| formula | symmetry | method | volume [Å³/atom] |
|---|---|---|---|
| Zr2NbCN2 | Pm, No. 6 | PBEsol | 12.5 |
| ScGaAl4N6 | Cm, No. 8 | rev-vdW-DF2 | 11.3 |